α-quartz SiO2 (space group P3221) | PBE+D3 | energy relative to the P41212 structure -8.66 meV/atom
rutile GeO2 (space group P42/mnm) | DFT (r2SCAN) (remark: doubtful: it includes the strain energy of another functional's geometry) | energy relative to the P41212 structure -105.8 meV/atom
NaFeO2 (space group P41212), started as P212121 | SCAN (remark: not the ground state; doubtful: it includes the strain energy of another functional's geometry) | energy relative to the P41212 structure 0.12 meV/atom
CO2 (space group P6222) | PW91 | energy relative to the P41212 structure 249.8 meV/atom
rutile TeO₂ | DFT-PBEsol (remark: doubtful) | energy relative to the P41212 structure 202.1 meV/atom
cubic SnF₂ (space group Fm3̄m) | PET-OMAD-S (machine-learned potential) | energy relative to the P41212 structure 62.80 meV/atom